First-principles data

Formula	Space group	System	Theory	Remark	Electron affinity χ [eV]	expt.
rutile-type silicon(IV) oxide(101) slab	-	9.0 Å thick film	HSE06	-	2.04	SiO2 (amorphous): electron affinity = 0.9 eV (300 K, approximate)
MgZrN2(100) slab	Pnma	9.6 Å thick film	PBEsol	-	2.37	-
BaCu2HfSe4	I222	(001) surface, 12.7 Å film	r2SCAN	-	3.40	-
Ga5NAs4	Imm2	(100) surface, 3.8 Å film	BEEF-vdW	-	3.79	-
Ag2HgGeSe4(100) slab	I-42m	11.8 Å thick film	HSE06	-	5.01	-
Cs3Au2Br(110) slab	P4/mmm	5.9 Å thick film	vdW-DF2	-	2.22	-
InGa4AsSb4	Imm2	(100) surface, 4.3 Å film	HSE06	-	3.61	-
SnSi8C(11-20) slab	R3m	5.6 Å thick film	HISS	doubtful	4.45	-
Ge6SiC	R3m	(11-20) surface, 7.6 Å film	rev-vdW-DF2	-	4.27	-
BaLaAgS3(010) slab	P21/m	8.5 Å thick film	PBEsol	-	2.77	-
Ge2PtS2Te2	-	sheet	PBEsol	-	4.87	-
paratellurite (tellurium(IV) oxide)	-	(101) slab, 8.1 Å thick film	TM	-	3.65	-
Hg3STe2(010) slab	Imm2	20.1 Å thick film	LDA	doubtful: the k-points may have missed a band edge, or a crossing of bands	5.14	-
AlTe (aluminium monotelluride)	-	sheet	HSE06@PBE	-	2.86	-
LiLuTe2	P-3m1	(11-20) surface, 4.2 Å film	r2SCAN+D3(BJ)-ATM	-	3.83	-
Fr5AuBr4	I4/mmm	(100) surface, 10.3 Å film	r2SCAN	-	1.50	-